crystal; system; theory; remark; ΔE‡ for a neighboring Ti atom hopping into the vacancy [eV]
a vacancy of Ti in amorphous Ti42Si8N50; mean over sites; PBEsol on r2SCAN geometries; "not checked against measurements; a learned potential made the glass; other atoms move most in some hops; sites were chosen for an easy hop of the host's atom"; 1.04
Ti vacancy in amorphous Ti42C17N41; mean value over the sites sampled; PBEsol on r2SCAN geometries; "not checked against measurements; a learned potential made the glass; sites were chosen for an easy hop of the host's atom"; 1.38